crystal  symmetry  system  functional  remark  result
monoclinic WTaSi4  C2/m, #12  neutral Si-on-W antisite defect, 36 atoms/cell  LDA  -  DOS within ~0.4 eV of E_F 0.238 states/eV per atom
orthorhombic NbTa2C3(001) surface  Immm, #71  thickness t = 4.7 Å  PBEsol  -  calculated band-gap energy 0.00 eV
MgZn5O6  P-3m1  -  PBE  doubtful  static relative permittivity 25.7
Ga4TeSSe2  P3m1  Br substituting for S, 1 in 4  LDA  doubtful: it includes the strain energy of another functional's geometry  substitution energy E_sub 0.76 eV
tetragonal ordered Sr0.5Ca0.5F2  P4/mmm, #123  -  LDA  -  calculated band-gap energy 6.87 eV
monoclinic BiAlCo2(001) surface  P2_1, #4  thickness t = 5.0 Å  PBEsol  doubtful: it includes the strain energy of another functional's geometry  E_surf 1.11 J/m2
o-hafnium(IV) oxide  Pca2_1, #29  neutral O vacancy (4-fold site), 24-site supercell, μ_O at the O-rich limit  r2SCAN  doubtful  defect formation energy 6.59 eV
cubic Li8S3O  Pm-3m, #221  -  HSE06+D3(BJ)-ATM  -  calculated band-gap energy 4.08 eV
trigonal RuTiZrSr3O9  P3m1, #156  -  r2SCAN  -  bulk modulus B_0 181 GPa
chalcopyrite copper indium selenide  I-42d, #122  Cd-for-In substitution, 1/8 substitution  PET-MAD-S 1.6 (machine-learned potential)  -  substitution energy E_sub 0.18 eV
Hf3TiN4  Pm-3m  -  PBEsol  -  ΔH_f -1.86 eV/atom
monoclinic ordered ZnS0.75Se0.25(010) surface  Cm, #8  thickness t = 7.8 Å  PBE  -  E_surf 0.37 J/m2